Simulation summary

Calculations on gaseous Y(OAc)3⁻ (doublet, anion of: tris(acetato)yttrium) with ωB97X-D3(BJ) (remark: the ion is at best metastable) yield a Hirshfeld charge on the Y atom of 0.25 e, a least positive Hirshfeld charge on one acetato ligand of -0.43 e, a most positive Hirshfeld charge on one acetato ligand of -0.40 e, a Hirshfeld spin population on the Y atom of 0.86, a lowest Hirshfeld spin population on one acetato ligand of 0.02 and a highest Hirshfeld spin population on one acetato ligand of 0.06.